First-principles data

Task: estimate the DFT (r2SCAN) result for an In atom (bonded to 4 O; 3.17 Å from the defect) at an O vacancy holding one H (charge -1; as H on metal; the missing O was bonded to 1 In, 2 Ga and 1 Zn; nearest metals Zn at 1.6 Å, In at 2.0 Å, Ga at 2.3 Å, In at 3.2 Å and Ga at 3.4 Å) in amorphous InGaZnO4 of low density (5.24 g/cm³) (remark: not checked against measurements; a learned potential made the glass; it may ionize in a larger cell; metals trap two of the electrons, and in HSE06 such forms are almost never as stable as charge +1; without the cell's charged background, about 0.2 eV higher per unit of positive charge; with the core hole its sign may differ).
Answer: ΔE_B(In 1s, initial state) with respect to the pristine-film In average 0.34 eV and initial-state contribution to the In 1s binding energy shift, referenced to the same atom with no defect present 0.17 eV